DFT results

Compound  Case  Theory  Remark  −kB d ln k_des/d(1/T) of the gaseous product at 250 °C [eV]  lg(k_des/s⁻¹) for gaseous product desorption, T = 250 °C
a-SiO2 (4.1 OH/nm²)  reaction [C4H10O3P]* + Ru(chd)(CO)3 → [C4H10O3P]Ru(chd)(CO)2* + CO (Ru(chd)(CO)3 = tricarbonyl(1,3-cyclohexadiene)ruthenium) at a full inhibitor layer of butylphosphonic acid (bound by BuPO3H2 + OH* → PC4H10O3* + H2O; 3.4 per nm²), 1.45 nm² cell, gas at 10 Pa  transition-state theory on ωB97M-V//r²SCAN+rVV10  not checked against measurements; one patch of a glass that a learned potential made; the slab has a lower form; with estimated vibrations  0.22  11.3
a-HfO2 (6.7 OH/nm²)  reaction OH* + BuCCH → C6H9* + H2O (BuCCH = 1-hexyne), 1.19 nm² cell, gas at 10 Pa  transition-state theory on ωB97M-V//r²SCAN+rVV10  not checked against measurements; one patch of a glass that a learned potential made  0.82  8.7
a-Al2O3 (7.2 OH/nm²)  reaction C3H9OSi* + H2O → C3H10OSi + OH* at a full inhibitor layer of (dimethylamino)trimethylsilane (bound by SiMe3(NMe2) + H* → SiC3H9* + C2H7N; 2.7 per nm²), 1.11 nm² cell, gas at 10 Pa  transition-state theory on rev-vdW-DF2//r²SCAN+rVV10  r2SCAN+rVV10 missed its lab check on layers' densities and losses; one patch of a glass that a learned potential made; other bonds change too; the slab has a lower form  0.70  11.5
NH2/NH-terminated amorphous Si3N4 (4.3 NH2/nm², 4.3 NH/nm²)  reaction N-H* + Ru(EtCp)(dmpd) → N-Ru(EtCp)* + Hdmpd (Ru(EtCp)(dmpd) = (2,4-dimethylpentadienyl)(ethylcyclopentadienyl)ruthenium), 1.16 nm² cell, gas at 10 Pa  transition-state theory on ωB97M-V//r²SCAN+rVV10  not checked against measurements; its edge-sharing tetrahedra may be unusually reactive; one patch of a glass that a learned potential made; the slab has a lower form  1.67  4.0